r2SCAN predicts that ZrTi$_{2}$ in Cmcm has a 4d-projected local density of states at the Fermi level per eV per zirconium atom of 0.55 and a 3d-projected local density of states at the Fermi level per eV per titanium atom of 0.87.
r2SCAN gives Sc$_{12}$Fe$_{6}$Sb in Im$\bar{3}$ a 3d-projected local density of states at the Fermi level per eV per scandium atom of 0.85, a 3d-projected local density of states at the Fermi level per eV per iron atom of 0.75, a 5s-projected local density of states at the Fermi level per eV per antimony atom of 0.009 and a 5p-projected local density of states at the Fermi level per eV per antimony atom of 0.10.
r2SCAN predicts that CoV$_{3}$S$_{8}$ in P6$_{3}$mc has a 3d-projected local density of states at the Fermi level per eV per cobalt atom of 0.24, a 3d-projected local density of states at the Fermi level per eV per vanadium atom of 0.87 and a 3p-projected local density of states at the Fermi level per eV per sulfur atom of 0.25.
r2SCAN gives MoFe$_{4}$Al$_{3}$ in P4/mmm a 4d-projected local density of states at the Fermi level per eV per molybdenum atom of 0.42, a 3d-projected local density of states at the Fermi level per eV per iron atom of 0.80 and a 3p-projected local density of states at the Fermi level per eV per aluminum atom of 0.14.
r2SCAN gives NbNiPt$_{14}$ in P4/mmm a 4d-projected local density of states at the Fermi level per eV per niobium atom of 0.43, a 3d-projected local density of states at the Fermi level per eV per nickel atom of 1.10 and a 5d-projected local density of states at the Fermi level per eV per platinum atom of 1.09.
r2SCAN+U predicts that Tl$_{2}$FeRhO$_{6}$ in R3 has a 6s-projected local density of states at the Fermi level per eV per thallium atom of 0.001, a 6p-projected local density of states at the Fermi level per eV per thallium atom of 0.001, a 3d-projected local density of states at the Fermi level per eV per iron atom of 0.006, a 4d-projected local density of states at the Fermi level per eV per rhodium atom of 0.14 and a 2p-projected local density of states at the Fermi level per eV per oxygen atom of 0.017.
r2SCAN predicts that BaAg4Sn in F-43m has a 5d-projected local density of states at the Fermi level per eV per barium atom of 0.030, a 4d-projected local density of states at the Fermi level per eV per silver atom of 0.002, a 5s-projected local density of states at the Fermi level per eV per tin atom of 0.012 and a 5p-projected local density of states at the Fermi level per eV per tin atom of 0.054.
r2SCAN gives Mg$_{2}$Pd$_{2}$Zn$_{3}$ in C2/m a 4d-projected local density of states at the Fermi level per eV per palladium atom of 0.11 and a 3d-projected local density of states at the Fermi level per eV per zinc atom of 0.005.
r2SCAN gives ZrNiZn$_{11}$ in C2/m a 4d-projected local density of states at the Fermi level per eV per zirconium atom of 1.06, a 3d-projected local density of states at the Fermi level per eV per nickel atom of 0.60 and a 3d-projected local density of states at the Fermi level per eV per zinc atom of 0.008.
r2SCAN gives Ba$_{2}$Ga$_{5}$Al$_{3}$ in Ibam a 5d-projected local density of states at the Fermi level per eV per barium atom of 0.18, a 4s-projected local density of states at the Fermi level per eV per gallium atom of 0.049, a 4p-projected local density of states at the Fermi level per eV per gallium atom of 0.19 and a 3p-projected local density of states at the Fermi level per eV per aluminum atom of 0.19.
r2SCAN+U predicts that K$_{2}$Mn$_{3}$(AsO$_{4}$)$_{3}$ in C2/c has a 3d-projected local density of states at the Fermi level per eV per manganese atom of 0.17, a 4s-projected local density of states at the Fermi level per eV per arsenic atom of 0.002, a 4p-projected local density of states at the Fermi level per eV per arsenic atom of 0.005 and a 2p-projected local density of states at the Fermi level per eV per oxygen atom of 0.034.
r2SCAN predicts that Y4Mg3Co in P4/mmm has a 4d-projected local density of states at the Fermi level per eV per yttrium atom of 1.01 and a 3d-projected local density of states at the Fermi level per eV per cobalt atom of 0.15.
r2SCAN predicts that CaNi$_{2}$Ga$_{9}$ in P6/mmm has a 3d-projected local density of states at the Fermi level per eV per calcium atom of 0.27, a 3d-projected local density of states at the Fermi level per eV per nickel atom of 0.48, a 4s-projected local density of states at the Fermi level per eV per gallium atom of 0.13 and a 4p-projected local density of states at the Fermi level per eV per gallium atom of 0.19.
r2SCAN predicts that La$_{2}$SnSi$_{2}$ in Cmmm has a 5d-projected local density of states at the Fermi level per eV per lanthanum atom of 0.59, a 4f-projected local density of states at the Fermi level per eV per lanthanum atom of 0.12, a 5s-projected local density of states at the Fermi level per eV per tin atom of 0.063, a 5p-projected local density of states at the Fermi level per eV per tin atom of 0.66 and a 3p-projected local density of states at the Fermi level per eV per silicon atom of 0.20.
r2SCAN gives ZrCuAgZn in F$\bar{4}$3m a 4d-projected local density of states at the Fermi level per eV per zirconium atom of 0.82, a 3d-projected local density of states at the Fermi level per eV per copper atom of 0.10, a 4d-projected local density of states at the Fermi level per eV per silver atom of 0.053 and a 3d-projected local density of states at the Fermi level per eV per zinc atom of 0.007.
r2SCAN+rVV10 predicts that Ta$_{4}$MoSe$_{10}$ in Cm has a 5d-projected local density of states at the Fermi level per eV per tantalum atom of 0.49, a 4d-projected local density of states at the Fermi level per eV per molybdenum atom of 0.23 and a 4p-projected local density of states at the Fermi level per eV per selenium atom of 0.067.